Computed values

Q: What does r2SCAN+rVV10 give for SnSiSeTe in SnS-type monolayer form, Si and Te up, Sn and Se down (relaxed from a polar start) (remark: not checked against measurements; another form is lower than the polar one)?
A: The shortest Sn-Se distance (Sn with 5 neighbors) is 2.79 Å, the longest Sn-Se distance (Sn with 5 neighbors) is 3.31 Å, the Sn-Te distance (Sn with 5 neighbors) is 2.90 Å, the Si-Se distance (Si with 5 neighbors) is 2.41 Å, the shortest Si-Te distance (Si with 5 neighbors) is 2.75 Å and the longest Si-Te distance (Si with 5 neighbors) is 3.36 Å.